DFT results

When orthorhombic Co2 La1 N1 Si1 (#63) (on the lattice of LaMn2SiN) is calculated with DFT (r2SCAN), the magnetic moment per atom is 0.59 Bohr magnetons per atom.